formula	space group	system	functional	remark	result
Cu2ZnSiTe2Se2	#5	(100) surface	r²SCAN	may be polar	surface energy σ 0.7 J m⁻²
KMoO3	#63	(010) surface	r²SCAN	-	surface energy σ 0.2 J m⁻²
CaLu2ZrS6	C2/c	-	r2SCAN+rVV10	-	incompressibility 47 GPa
CaNi4B	P6/mmm	-	PBEsol	-	density ρ 6.57 g/cm³; electronic DOS g(EF) 0.58 per eV per atom
MgZn3Ga2Sb2N8	#1	-	r2SCAN+rVV10	-	E_form -0.3 eV atom⁻¹
CsRb3InHf2ZrSbO12	P3m1	-	PBEsol	-	E_form -2.4 eV atom⁻¹
HgIn6Te4	P-1	(101) surface	r2SCAN+rVV10	-	surface energy σ 0.4 J m⁻²
RbF	#221	-	r2SCAN+rVV10	-	total magnetic moment per atom 0.0 Bohr magnetons per atom
La4NiRu2Si	Pm	-	r2SCAN+rVV10	-	total magnetic moment per atom 0.0 Bohr magnetons per atom
Zr3Ta2Ga3C	P63/mcm	(21-30) surface	r²SCAN	-	surface energy σ 2.1 J m⁻²
Na6SeS5	#157	-	G0W0 with the Bethe-Salpeter equation (from r2SCAN)	estimated for the indirect exciton, with the direct one at 2.96 eV	theoretical optical gap E_opt from G_0W_0 plus the Bethe-Salpeter equation 2.04 eV
MgPt3	Pm-3m	(111) surface	PBEsol	-	surface energy σ 1.7 J m⁻²
NbVO4	#60	(110) surface	r²SCAN	-	surface energy σ 1.2 J m⁻²
Ag5Cd3Al4	#187	-	PBEsol	-	E_form -0.1 eV atom⁻¹
Mg13Cd4Al12	I-43m	-	PBEsol	-	total magnetic moment per atom 0.0 Bohr magnetons per atom
NaLuP2S6	#5	-	G₀W₀@r2SCAN	-	theoretical G0W0 band gap 4.31 eV
Ti12SiO4N12	#217	-	r²SCAN	-	modulus of rigidity (G) 165 GPa; Young's modulus 400 GPa
TlGa11As12	#156	-	HSE06	-	theoretical band gap Eg 1.0 eV
Pd2S3	#59	-	r2SCAN+rVV10	-	theoretical Eg^dir 0.57 eV
KGaS2	#122	-	r²SCAN	-	modulus of rigidity (G) 14 GPa; Young's modulus 36 GPa
Hf4Nb8TlSi12Sb8Te4	#65	-	r2SCAN+rVV10	-	total magnetic moment per atom 0.0 Bohr magnetons per atom
MgIn2Te3	#160	-	r2SCAN+rVV10	-	modulus of rigidity (G) 9 GPa; Young's modulus 25 GPa
ScNi2P2	I4/mmm	interstitial H	r²SCAN	-	binding energy of an extra hydrogen atom to the host lattice -1.35 eV; change in cell volume induced by one extra hydrogen atom 3.9 Å^3; M_tot(host cell + one H atom) − M_tot(host cell) 0.00 Bohr magnetons
Cu2HgSnSeS3	#8	(20-1) surface	r²SCAN	-	surface energy σ 0.4 J m⁻²